Compound  Space group  System  measured  Theory  Remark  Result
FeI2  C2/m  double counting: fixed, kelvin: 600  -  PBEsol+DMFT at 600 K with a fixed double counting, paramagnetic  -  paramagnet's largest lasting local moment along one axis by DMFT 3.5 μB; largest instantaneous local moment along one axis by DMFT 3.57 μB
Cs5Lu3Cr2S10  C2/m  -  -  r²SCAN+rVV10  -  formation energy -1.72 eV per atom
HfRhSn  P-62m  -  -  DFT-r2SCAN  -  magnetic moment 0.00 μB per atom
TlCrBr3  C2/c  -  -  r²SCAN+rVV10  -  magnetic moment 0.00 μB per atom
LiCoSbO4  Imma  -  -  DFT-r2SCAN  -  largest atomic moment 2.44 μB; magnetisation 0.00 T; lead of parallel spins over the best other order -16 meV per magnetic atom
Li5NiN2  P6/mmm  -  -  DFT-r2SCAN  -  volume 10.8 Å³ per atom
Co3V2O9  P-1  -  -  DFT-r2SCAN  -  largest atomic moment 2.28 μB; magnetisation 0.00 T; lead of parallel spins over the best other order -10 meV per magnetic atom
FeOF  Imma  -  -  r²SCAN+U  -  calculated band gap 3.33 eV
RbBi2AuO4  C2  -  -  DFT-HSE06  -  calculated band gap 3.30 eV
TaMoN  P4/nmm  -  -  DFT-r2SCAN  -  formation energy -0.89 eV per atom
LiAlGe2P4  I-4  -  -  r²SCAN+rVV10  -  density 3.14 g/cm³; energy above competing phases 16 meV/atom; cohesive energy 3.81 eV/atom
SrMgCu2P2  P6_3/mmc  -  -  DFT-HSE06  -  calculated least direct gap 1.18 eV; density 4.66 g/cm³
BiGaO3  Cm  -  -  DD-r²SCANH with spin-orbit coupling  -  calculated band gap 3.54 eV
cubic NbC  -  spin-paired calculation  NbC (NaCl type, Fm-3m): density = 7.79 g/cm³ (X-ray density), cohesive energy = 8.31 eV per atom  DFT-r2SCAN  -  density 7.74 g/cm³; cohesive energy 7.66 eV/atom; states at Fermi level 0.35 per eV per atom
Ca2Sc2S5  C2/m  -  -  DFT-PBE  -  magnetic moment 0.00 μB per atom
LuOCl  R-3m  -  -  r²SCAN+D4  -  volume 18.4 Å³ per atom
Pb2ReO4F3  Pmn2_1  -  -  r²SCAN+rVV10  -  density 7.66 g/cm³; cohesive energy 4.94 eV/atom
Li5Mo3O8  R3m  -  -  DFT-HSE06  -  calculated least direct gap 0.76 eV
Li3Ti2O5  Cm  -  -  r²SCAN+U  the magnetic order is undecided  largest atomic moment 0.57 μB; magnetisation 0.00 T; lead of parallel spins over the best other order -1 meV per magnetic atom
EuVO4  I41/amd  -  -  DFT-r2SCAN  -  shear modulus 46 GPa; Young's modulus 122 GPa
ZrC  P6_3/mmc  -  -  DFT-r2SCAN  -  calculated band gap 0.00 eV
double perovskite Y2CoMnO6  -  -  -  r²SCAN+U  -  largest atomic moment 2.73 μB; magnetisation 0.64 T; lead of parallel spins over the best other order 9 meV per magnetic atom
LiFe2F6  C2/m  -  -  DFT-PBE  -  formation energy -2.28 eV per atom
Mg2OsH4  Cmcm  -  -  r²SCANh  -  formation energy -0.40 eV per atom
K2PtAs2  Cmcm  -  -  DFT-HSE06  -  calculated band gap 0.85 eV
YIn  Cmcm  -  -  DFT-r2SCAN  -  shear modulus 33 GPa; Young's modulus 85 GPa
Eu2HOBr  Cmme  -  -  DFT-r2SCAN  -  magnetic moment 2.80 μB per atom
Hf2BF2  P-3m1  -  -  r²SCAN+rVV10  -  density 10.37 g/cm³; energy above competing phases 105 meV/atom; cohesive energy 6.57 eV/atom; states at Fermi level 0.20 per eV per atom
RbNa(BF4)2  R32  -  -  DFT-HSE06  -  volume 14.9 Å³ per atom
HfAs2O7  R-3  -  -  DFT-HSE06  -  formation energy -1.98 eV per atom
AgTcF7  P1  -  -  r²SCAN+rVV10  -  volume 12.3 Å³ per atom
AgHgSI  Pmma  -  -  r²SCAN+rVV10  -  formation energy -0.27 eV per atom